First-principles data

Calculations on cubic LuOH (space group F$\bar{4}$3m, No. 216) with MACE-MPA-0 (machine-learned potential) yield an average volume per atom of 11 Å^3/atom. With PET-MAD-S 1.6 (machine-learned potential), we obtain for hexagonal potassium astatide (space group P6$_3$/mmc, No. 194) an energy relative to the rock-salt phase of 83.94 meV per atom. With PET-OMAD-S (machine-learned potential), we obtain for CaAl2Te4 (space group I422) (remark: without LO-TO splitting) a highest Γ-point phonon frequency of 337 cm-1. With r2SCAN meta-GGA, we obtain for A15 Mo3Si (space group Pm-3n) (+3% biaxial strain in the (001) plane, other dimensions held) a strain energy per atom of 47.42 meV per atom and a half-trace of the in-plane stress tensor (compression negative) of 16.43 GPa.